Relaxed structures from a DFT study of Ge on Sb's site at the Sb core of the 90° Shockley partial in GaSb (F-43m)

They can include metastable forms and reference structures, such as a clean host or a free molecule. Learned potentials proposed many of the starting structures, and made any amorphous part.

The defect in the dipole's cell (Ga288GeSb287, charge -1), relaxed in r2SCAN:
576
Lattice="21.2393 -21.3152 0.0118 23.7565 21.3152 -0.032 0 0 17.3492" pbc="T T T"
Sb 22.119 -18.207 0.014
Ga 24.595 -17.308 0.011
Sb 24.489 -14.651 0.008
Sb 16.973 -14.638 0.011
Ga 19.482 -13.749 0.014
Ga 26.956 -13.715 0.001
Sb 11.881 -11.096 0.022
Sb 19.445 -11.087 0.009
Sb 26.922 -11.074 -0.002
Ga 21.955 -10.203 0.005
Sb 21.988 -7.544 0.006
Ga 24.496 -6.651 -0.001
Ga 31.915 -6.669 0.008
Ga 9.302 -6.619 0.018
Ga 16.983 -6.645 0
Sb 9.211 -3.955 0.019
Sb 24.621 -3.992 -0.001
Ga 4.145 -3.102 0.019
Ga 19.658 -3.107 -0.001
Sb 20.015 -0.461 0
Ga 1.225 0.449 0.036
Sb 22.862 3.099 -0.005
Sb 38.346 3.062 0.006
Sb 15.518 3.234 -0.002
Ga 25.391 4.001 -0.01
Ga 40.841 4.016 -0.008
Ga 17.998 4.054 0
Sb 33.098 6.6 0.023
Sb 18.067 6.687 0.004
Sb 25.504 6.661 -0.003
Ga 28.027 7.541 0.001
Ga 35.625 7.522 -0.005
Ga 20.552 7.562 -0.004
Sb 20.574 10.209 0.002
Sb 28.063 10.207 -0.001
Ga 15.606 11.052 0.024
Ga 23.061 11.106 -0.007
Ga 30.58 11.097 0.013
Sb 23.021 13.762 -0.009
Sb 30.554 13.767 -0.003
Ga 18.049 14.575 -0.014
Ga 25.513 14.655 -0.011
Sb 25.406 17.313 -0.017
Ga 20.395 18.182 -0.016
Sb 3.769 -0.447 0.1
Ga 8.6 0.43 0.078
Ga 33.06 3.905 0.064
Sb 15.577 13.688 0.066
Ga 34.45 -3.255 0.194
Ga 14.95 0.675 0.34
Sb 34.981 -0.676 0.696
Ga 12.661 0.663 1.337
Sb 37.617 -0.655 1.92
Sb 13.227 -3.859 2.002
Sb 11.879 3.154 2.021
Sb 30.627 -11.095 2.142
Ga 13.173 -6.548 2.095
Ga 15.859 -3.044 2.141
Sb 31.089 -0.482 2.07
Sb 23.747 -0.445 2.144
Ga 26.31 0.443 2.057
Ga 42.502 0.469 2.14
Sb 26.648 3.095 2.145
Ga 29.225 3.943 2.136
Ga 7.031 4.056 2.12
Ga 14.289 4.149 2.132
Ga 9.418 7.593 2.094
Ga 24.116 18.193 2.149
Sb 18.385 -18.193 2.18
Ga 20.875 -17.294 2.183
Sb 20.752 -14.641 2.177
Sb 28.19 -14.621 2.152
Ga 15.654 -13.797 2.181
Ga 23.245 -13.754 2.173
Sb 15.651 -11.107 2.172
Sb 23.203 -11.099 2.17
Ga 33.125 -10.275 2.155
Ga 10.621 -10.163 2.194
Ga 18.175 -10.207 2.18
Ga 25.693 -10.199 2.17
Sb 33.108 -7.649 2.155
Sb 10.634 -7.464 2.181
Sb 18.213 -7.534 2.186
Sb 25.719 -7.548 2.167
Ga 20.742 -6.657 2.176
Ga 28.213 -6.662 2.157
Sb 5.453 -3.968 2.196
Sb 20.869 -3.994 2.182
Sb 28.309 -4.008 2.15
Ga 37.997 -3.27 2.169
Ga 23.398 -3.093 2.161
Ga 30.807 -3.139 2.174
Ga 7.961 -3.02 2.232
Sb 16.415 -0.43 2.243
Ga 18.908 0.445 2.2
Sb 4.595 3.101 2.169
Sb 19.152 3.102 2.171
Ga 36.923 3.853 2.168
Ga 21.651 3.997 2.166
Sb 29.301 6.625 2.156
Sb 36.883 6.566 2.157
Sb 21.765 6.654 2.166
Sb 14.352 6.759 2.167
Ga 31.84 7.501 2.204
Ga 16.847 7.563 2.174
Ga 24.265 7.557 2.164
Sb 16.853 10.195 2.188
Sb 24.304 10.218 2.165
Sb 31.868 10.198 2.179
Ga 19.329 11.087 2.171
Ga 26.81 11.112 2.165
Sb 19.287 13.734 2.17
Sb 26.786 13.776 2.162
Ga 21.76 14.635 2.161
Ga 29.293 14.682 2.168
Sb 21.647 17.288 2.151
Sb 23.767 20.852 2.16
Ga 35.584 -6.809 2.278
Ga 5.082 0.458 2.251
Sb 34.281 3.002 2.287
Sb 35.553 -4.18 2.379
Sb 7.674 -0.357 2.415
Ga 33.531 0.434 2.609
Sb 12.67 -0.379 3.87
Ga 12.079 -2.973 4.226
Sb 41.22 -0.465 4.249
Ga 29.878 0.441 4.212
Ga 38.641 0.447 4.206
Ga 10.674 4.109 4.22
Sb 10.656 6.737 4.248
Sb 16.969 -14.653 4.344
Sb 24.482 -14.655 4.343
Ga 19.48 -13.762 4.344
Ga 26.96 -13.765 4.335
Sb 19.447 -11.1 4.342
Sb 26.908 -11.12 4.334
Ga 14.392 -10.159 4.33
Ga 21.956 -10.215 4.339
Ga 29.389 -10.248 4.317
Sb 21.991 -7.556 4.337
Sb 29.381 -7.617 4.325
Sb 14.41 -7.464 4.303
Ga 31.881 -6.842 4.329
Ga 24.494 -6.655 4.333
Sb 31.877 -4.227 4.322
Sb 24.613 -4 4.327
Ga 19.624 -3.085 4.346
Ga 27.121 -3.108 4.318
Sb 27.386 -0.454 4.292
Ga 22.552 0.449 4.35
Ga 1.244 0.458 4.328
Sb 15.438 3.101 4.276
Sb 22.876 3.101 4.33
Sb 38.314 3.094 4.321
Sb 8.206 3.228 4.323
Ga 17.925 3.984 4.333
Ga 25.406 3.997 4.316
Ga 40.837 4.002 4.309
Sb 18.036 6.639 4.341
Sb 25.52 6.664 4.325
Ga 20.526 7.53 4.333
Ga 35.627 7.505 4.336
Ga 13.128 7.605 4.333
Ga 28.045 7.551 4.321
Sb 13.116 10.228 4.337
Sb 20.559 10.183 4.334
Sb 28.089 10.227 4.326
Ga 23.046 11.09 4.334
Ga 30.611 11.141 4.338
Sb 23.009 13.747 4.331
Sb 30.619 13.831 4.329
Ga 18.05 14.597 4.348
Ga 25.499 14.639 4.327
Sb 25.382 17.296 4.32
Ga 20.404 18.199 4.316
Sb 22.127 -18.204 4.351
Ga 24.603 -17.304 4.351
Sb 11.881 -11.108 4.355
Ga 16.958 -6.607 4.352
Ga 9.386 -6.498 4.359
Sb 39.212 -4.071 4.363
Sb 17.048 -3.934 4.362
Sb 9.412 -3.787 4.36
Ga 4.111 -3.117 4.352
Sb 3.754 -0.457 4.352
Sb 19.997 -0.439 4.42
Ga 15.155 0.429 4.39
Sb 30.436 3.058 4.352
Sb 33.091 6.589 4.406
Ga 15.618 11.035 4.366
Sb 15.599 13.661 4.409
Ga 34.286 -3.286 4.548
Ga 33.057 3.89 4.465
Ga 8.79 0.661 4.69
Sb 33.794 -0.693 5.069
Ga 11.072 0.651 5.692
Sb 31.142 -0.669 6.251
Sb 37.654 -0.506 6.441
Ga 42.487 0.454 6.422
Sb 11.82 3.141 6.369
Ga 9.429 7.577 6.438
Sb 18.357 -18.205 6.515
Ga 20.855 -17.309 6.518
Sb 20.739 -14.652 6.517
Sb 28.189 -14.612 6.52
Ga 23.236 -13.768 6.514
Ga 15.701 -13.744 6.511
Sb 15.674 -11.073 6.495
Sb 23.19 -11.111 6.512
Sb 30.631 -11.102 6.484
Ga 10.622 -10.169 6.524
Ga 18.196 -10.196 6.508
Ga 25.68 -10.218 6.501
Ga 33.117 -10.247 6.519
Sb 25.698 -7.569 6.504
Sb 33.106 -7.622 6.528
Sb 10.633 -7.472 6.523
Sb 18.231 -7.534 6.502
Ga 20.756 -6.657 6.504
Ga 28.192 -6.708 6.498
Ga 13.168 -6.553 6.493
Sb 28.253 -4.066 6.5
Sb 5.426 -4.004 6.51
Sb 20.881 -4 6.499
Sb 13.216 -3.861 6.482
Ga 30.744 -3.271 6.476
Ga 37.956 -3.17 6.513
Ga 23.411 -3.102 6.499
Ga 7.921 -3.049 6.507
Sb 23.758 -0.454 6.512
Ga 26.268 0.471 6.488
Sb 4.595 3.114 6.51
Sb 19.129 3.091 6.505
Sb 26.622 3.116 6.501
Ga 14.305 4.006 6.46
Ga 21.643 3.983 6.496
Ga 29.175 3.997 6.496
Ga 37.035 3.985 6.53
Ga 7.042 4.068 6.52
Sb 21.76 6.645 6.501
Sb 14.329 6.656 6.482
Sb 29.283 6.662 6.506
Sb 36.948 6.655 6.504
Ga 16.816 7.527 6.51
Ga 24.265 7.54 6.495
Ga 31.82 7.538 6.544
Sb 16.84 10.169 6.534
Sb 24.301 10.202 6.499
Sb 31.859 10.221 6.517
Ga 19.324 11.058 6.503
Ga 26.808 11.09 6.497
Sb 19.295 13.703 6.502
Sb 26.774 13.753 6.493
Ga 21.759 14.641 6.498
Ga 29.278 14.652 6.492
Sb 21.651 17.3 6.491
Ga 24.123 18.205 6.489
Sb 23.797 20.868 6.465
Ga 35.593 -6.798 6.584
Ga 15.812 -3.004 6.554
Sb 7.334 -0.433 6.612
Ga 18.681 0.449 6.579
Ga 4.853 0.452 6.558
Sb 34.517 3.058 6.641
Sb 35.56 -4.169 6.657
Sb 16.075 -0.345 6.737
Ga 35.223 0.481 6.963
Sb 11.071 -0.411 8.202
Sb 14.444 -7.516 8.639
Ga 11.71 -3.004 8.552
Sb 27.553 -0.459 8.594
Sb 41.38 -0.468 8.628
Ga 30.143 0.439 8.553
Ga 38.896 0.435 8.557
Sb 30.474 3.083 8.639
Ga 10.687 4.088 8.557
Sb 10.648 6.715 8.606
Ga 13.132 7.56 8.647
Sb 22.118 -18.208 8.688
Ga 24.594 -17.309 8.686
Sb 24.489 -14.652 8.682
Sb 16.972 -14.638 8.686
Ga 19.482 -13.75 8.688
Ga 26.955 -13.717 8.676
Sb 11.88 -11.098 8.697
Sb 19.444 -11.087 8.684
Sb 26.921 -11.076 8.673
Ga 14.404 -10.194 8.669
Ga 21.954 -10.205 8.68
Ga 29.413 -10.205 8.652
Sb 29.427 -7.561 8.669
Sb 21.985 -7.545 8.681
Ga 24.494 -6.655 8.676
Ga 31.918 -6.694 8.69
Ga 9.302 -6.62 8.692
Ga 16.983 -6.645 8.675
Sb 39.2 -4.1 8.66
Sb 9.211 -3.955 8.693
Sb 17.106 -3.984 8.668
Sb 24.612 -3.995 8.675
Sb 31.964 -4.046 8.69
Ga 4.144 -3.103 8.693
Ga 19.658 -3.108 8.674
Ga 27.125 -3.1 8.67
Sb 20.015 -0.461 8.674
Ga 1.225 0.448 8.711
Ga 22.532 0.452 8.658
Sb 8.269 3.108 8.658
Sb 22.86 3.1 8.671
Sb 38.344 3.062 8.686
Sb 15.519 3.235 8.672
Ga 25.388 4.003 8.673
Ga 40.841 4.016 8.667
Ga 17.999 4.054 8.674
Sb 33.097 6.596 8.703
Sb 18.067 6.687 8.679
Sb 25.503 6.662 8.673
Ga 28.028 7.538 8.682
Ga 35.625 7.52 8.672
Ga 20.553 7.562 8.671
Sb 13.122 10.187 8.658
Sb 20.574 10.209 8.676
Sb 28.064 10.204 8.675
Ga 15.606 11.053 8.702
Ga 23.061 11.105 8.667
Ga 30.58 11.095 8.688
Sb 15.576 13.69 8.75
Sb 23.021 13.762 8.666
Sb 30.554 13.766 8.671
Ga 18.049 14.575 8.662
Ga 25.513 14.654 8.663
Sb 25.406 17.312 8.657
Ga 20.396 18.181 8.661
Sb 3.769 -0.447 8.775
Ga 8.599 0.43 8.752
Ga 33.075 3.897 8.757
Ga 34.465 -3.252 8.875
Ga 14.95 0.675 9.014
Sb 34.968 -0.672 9.4
Ga 12.661 0.663 10.012
Sb 37.619 -0.656 10.597
Sb 13.228 -3.859 10.676
Sb 11.88 3.154 10.696
Sb 28.19 -14.621 10.827
Ga 23.245 -13.755 10.848
Sb 15.65 -11.107 10.847
Sb 23.202 -11.1 10.845
Sb 30.626 -11.096 10.818
Ga 33.124 -10.276 10.834
Ga 25.691 -10.201 10.845
Sb 33.108 -7.65 10.844
Sb 25.716 -7.55 10.844
Ga 28.21 -6.666 10.836
Ga 13.173 -6.548 10.769
Sb 28.303 -4.014 10.841
Ga 37.989 -3.273 10.848
Ga 23.396 -3.095 10.843
Ga 15.859 -3.044 10.816
Sb 31.083 -0.496 10.818
Sb 23.737 -0.446 10.825
Ga 26.294 0.45 10.778
Ga 42.506 0.47 10.818
Sb 4.595 3.101 10.844
Sb 19.152 3.101 10.846
Sb 26.645 3.099 10.829
Ga 36.92 3.852 10.849
Ga 21.651 3.997 10.844
Ga 7.031 4.055 10.795
Ga 14.29 4.149 10.806
Sb 29.3 6.626 10.842
Sb 36.882 6.565 10.834
Sb 21.766 6.653 10.841
Sb 14.352 6.759 10.842
Ga 9.418 7.593 10.769
Ga 16.847 7.562 10.849
Ga 24.265 7.556 10.842
Sb 24.304 10.217 10.84
Ga 19.329 11.087 10.845
Ga 26.81 11.112 10.841
Sb 19.287 13.733 10.846
Sb 26.786 13.776 10.836
Ga 21.761 14.635 10.836
Ga 29.293 14.682 10.842
Sb 21.648 17.288 10.827
Ga 24.117 18.193 10.824
Sb 23.769 20.852 10.835
Sb 18.385 -18.193 10.855
Ga 20.875 -17.294 10.858
Sb 20.752 -14.641 10.852
Ga 15.653 -13.797 10.856
Ga 10.621 -10.163 10.869
Ga 18.175 -10.208 10.855
Sb 10.634 -7.464 10.855
Sb 18.212 -7.534 10.861
Ga 20.741 -6.657 10.852
Sb 5.453 -3.968 10.87
Sb 20.867 -3.995 10.857
Ga 30.801 -3.15 10.865
Ga 7.961 -3.02 10.906
Sb 16.415 -0.43 10.916
Ga 18.909 0.445 10.876
Ga 5.082 0.457 10.925
Ga 29.223 3.944 10.853
Ga 31.84 7.5 10.884
Sb 16.853 10.194 10.864
Sb 31.867 10.197 10.854
Ga 35.58 -6.795 10.959
Sb 34.282 2.989 10.982
Sb 35.54 -4.164 11.078
Sb 7.674 -0.357 11.089
Ga 33.531 0.418 11.354
Sb 12.67 -0.379 12.544
Ga 12.08 -2.973 12.9
Sb 41.22 -0.464 12.924
Ga 38.642 0.447 12.88
Sb 15.438 3.101 12.95
Ga 10.674 4.109 12.894
Sb 10.656 6.737 12.923
Sb 22.127 -18.204 13.025
Ga 24.603 -17.304 13.026
Sb 16.969 -14.652 13.018
Sb 24.481 -14.656 13.018
Ga 19.481 -13.762 13.019
Ga 26.959 -13.765 13.01
Sb 11.881 -11.107 13.03
Sb 19.447 -11.1 13.017
Sb 26.907 -11.121 13.009
Ga 14.392 -10.158 13.005
Ga 21.956 -10.214 13.014
Ga 29.387 -10.248 12.992
Sb 21.99 -7.556 13.013
Sb 29.379 -7.619 13.003
Sb 14.41 -7.464 12.978
Ga 31.873 -6.827 13.009
Ga 24.493 -6.654 13.01
Ga 16.957 -6.607 13.027
Ga 9.387 -6.498 13.033
Sb 31.855 -4.216 13.025
Sb 39.211 -4.071 13.039
Sb 24.614 -4.001 13.005
Sb 17.047 -3.934 13.037
Sb 9.412 -3.787 13.034
Ga 4.112 -3.117 13.027
Ga 19.623 -3.085 13.023
Ga 27.119 -3.102 13.014
Sb 3.754 -0.457 13.027
Sb 27.411 -0.455 12.979
Ga 22.549 0.449 13.035
Ga 29.938 0.366 13.04
Ga 1.245 0.458 13.004
Sb 30.444 3.018 13.043
Sb 22.876 3.101 13.008
Sb 38.316 3.094 12.998
Sb 8.206 3.228 12.998
Ga 17.926 3.983 13.008
Ga 25.407 3.997 13.003
Ga 40.838 4.002 12.984
Sb 18.036 6.637 13.015
Sb 25.52 6.664 13.003
Ga 20.526 7.529 13.008
Ga 35.625 7.506 13.012
Ga 13.128 7.605 13.009
Ga 28.045 7.554 13.004
Sb 13.116 10.227 13.015
Sb 20.56 10.182 13.008
Sb 28.089 10.229 13.003
Ga 15.617 11.038 13.041
Ga 23.046 11.09 13.009
Ga 30.611 11.143 13.013
Sb 23.009 13.747 13.005
Sb 30.619 13.833 13.003
Ga 18.049 14.597 13.024
Ga 25.499 14.64 13.002
Sb 25.383 17.296 12.994
Ga 20.403 18.199 12.991
Sb 19.995 -0.44 13.097
Ga 15.156 0.429 13.065
Sb 33.092 6.588 13.083
Sb 15.597 13.664 13.084
Ga 34.251 -3.238 13.238
Ga 33.048 3.89 13.151
Ga 8.789 0.661 13.364
Sb 33.632 -0.689 13.835
Ga 11.072 0.651 14.367
Ge 31.102 -0.704 14.901
Sb 11.82 3.141 15.043
Ga 30.74 -3.11 15.134
Sb 37.642 -0.505 15.107
Ga 42.488 0.454 15.096
Ga 14.306 4.005 15.135
Ga 9.429 7.578 15.113
Sb 23.797 20.868 15.14
Sb 18.358 -18.205 15.19
Ga 20.856 -17.308 15.192
Sb 20.74 -14.651 15.192
Sb 28.189 -14.612 15.194
Ga 23.236 -13.766 15.189
Ga 15.702 -13.743 15.186
Sb 15.674 -11.072 15.169
Sb 23.192 -11.109 15.186
Sb 30.631 -11.101 15.159
Ga 10.622 -10.168 15.198
Ga 18.196 -10.196 15.183
Ga 25.682 -10.213 15.175
Ga 33.115 -10.242 15.194
Sb 25.704 -7.565 15.179
Sb 33.102 -7.617 15.202
Sb 10.633 -7.471 15.198
Sb 18.231 -7.534 15.177
Ga 20.755 -6.656 15.18
Ga 28.196 -6.691 15.173
Ga 13.169 -6.552 15.168
Sb 28.286 -4.054 15.176
Sb 5.427 -4.003 15.185
Sb 20.881 -3.999 15.175
Sb 13.217 -3.86 15.156
Ga 37.949 -3.168 15.185
Ga 23.41 -3.101 15.176
Ga 7.921 -3.048 15.182
Ga 15.812 -3.004 15.229
Sb 23.764 -0.455 15.19
Ga 4.854 0.452 15.233
Ga 26.281 0.455 15.174
Sb 4.595 3.114 15.185
Sb 19.128 3.09 15.181
Sb 26.633 3.106 15.177
Ga 21.642 3.983 15.172
Ga 29.191 3.99 15.173
Ga 37.033 3.987 15.203
Ga 7.042 4.068 15.194
Sb 21.76 6.645 15.176
Sb 14.33 6.655 15.156
Sb 29.285 6.658 15.181
Sb 36.95 6.657 15.178
Ga 16.817 7.526 15.184
Ga 24.264 7.541 15.171
Ga 31.818 7.542 15.217
Sb 16.841 10.168 15.207
Sb 24.301 10.203 15.174
Sb 31.859 10.224 15.191
Ga 19.324 11.057 15.178
Ga 26.807 11.093 15.172
Sb 19.296 13.703 15.176
Sb 26.774 13.755 15.168
Ga 21.759 14.641 15.172
Ga 29.279 14.653 15.166
Sb 21.652 17.3 15.164
Ga 24.124 18.205 15.163
Ga 35.588 -6.788 15.255
Sb 35.55 -4.159 15.323
Sb 7.334 -0.433 15.287
Ga 18.68 0.449 15.255
Sb 34.521 3.058 15.315
Sb 16.074 -0.345 15.412
Ga 35.2 0.469 15.599
Sb 11.072 -0.41 16.876
Ga 30.281 0.36 17.025
Ga 11.71 -3.003 17.227
Ga 38.888 0.432 17.222
Ga 10.687 4.089 17.231
Ga 14.404 -10.193 17.343
Ga 29.414 -10.2 17.327
Sb 29.43 -7.557 17.34
Sb 14.445 -7.515 17.314
Sb 39.2 -4.1 17.329
Sb 17.106 -3.984 17.343
Sb 31.946 -4.02 17.331
Ga 27.13 -3.082 17.325
Sb 27.621 -0.455 17.254
Sb 41.375 -0.467 17.3
Ga 22.532 0.451 17.331
Sb 30.486 3.037 17.297
Sb 8.269 3.109 17.333
Sb 10.648 6.715 17.28
Ga 13.132 7.56 17.321
Sb 13.123 10.187 17.329
